DFT results

Sr2C3 (Fdd2) by r2SCAN -> electrons per atom (filled shells, C 2p) 3.5, band centre from the valence band top (filled shells, C 2p) -3.64 eV
La3Cu3Ga2 intermetallic (#63) by r2SCAN -> electrons per atom (filled shells, Ga 4s) 1.2, band centre from the Fermi level (filled shells, Ga 4s) -6.24 eV, electrons per atom (filled shells, Ga 4p) 2.4, band centre from the Fermi level (filled shells, Ga 4p) -1.95 eV
Ba2SrPt9 (R-3m) by r2SCAN -> electrons per atom (filled shells, Ba 5p) 5.9, band centre from the Fermi level (filled shells, Ba 5p) -13.15 eV, electrons per atom (filled shells, Pt 5d) 9.1, band centre from the Fermi level (filled shells, Pt 5d) -3.06 eV
calcium manganese nitride (Ca3Mn3N5) (#2) by r2SCAN -> electrons per atom (filled shells, Mn 3d) 5.3, band centre from the valence band top (filled shells, Mn 3d) -3.12 eV, electrons per atom (filled shells, N 2p) 4.5, band centre from the valence band top (filled shells, N 2p) -4.00 eV
silver scandium telluride (Ag2ScTe3) (#12) by r2SCAN+rVV10 -> electrons per atom (filled shells, Ag 4d) 9.8, band centre from the Fermi level (filled shells, Ag 4d) -4.31 eV, electrons per atom (filled shells, Sc 3d) 1.8, band centre from the Fermi level (filled shells, Sc 3d) -1.90 eV, electrons per atom (filled shells, Te 5s) 1.8, band centre from the Fermi level (filled shells, Te 5s) -10.90 eV
La2Ag4Zn3Al intermetallic (#115) by r2SCAN -> electrons per atom (filled shells, La 5d) 2.4, band centre from the Fermi level (filled shells, La 5d) -1.97 eV, electrons per atom (filled shells, La 4f) 0.2, band centre from the Fermi level (filled shells, La 4f) -1.48 eV, electrons per atom (filled shells, Ag 4d) 9.8, band centre from the Fermi level (filled shells, Ag 4d) -5.23 eV
Y2Zr2O5Se2 (I4/mmm) by r2SCAN -> electrons per atom (filled shells, Se 4p) 4.7, band centre from the valence band top (filled shells, Se 4p) -1.81 eV
Ba8PtAg2Au (P2/m) by r2SCAN -> electrons per atom (filled shells, Au 5d) 9.8, band centre from the Fermi level (filled shells, Au 5d) -4.88 eV